DFT results

Q: What does r²SCAN, against HSE06's band edges give for H_i in YSc2N3 (P-3m1, No. 164)?
A: The formation energy of H_i⁺ at the VBM is 0.23 eV.

Q: What does r²SCAN, against HSE06's band edges give for interstitial H in wurtzite ZnO (P63mc)?
A: The formation energy of H_i⁺ at the VBM is -0.62 eV.

Task: estimate the r²SCAN, against HSE06's band edges result for H_i in Ag3NSeO3 (R3c, No. 161).
Answer: formation energy of H_i⁺ at the VBM -0.44 eV

Task: estimate the r²SCAN, against HSE06's band edges result for H_i in stannite Cu2HgSnSe4.
Answer: formation energy of H_i⁺ at the VBM 1.06 eV

Q: What does r²SCAN+rVV10, against HSE06's band edges give for H_i in CdSb2 (I4122, No. 98)?
A: The formation energy of H_i⁺ at the VBM is 0.82 eV.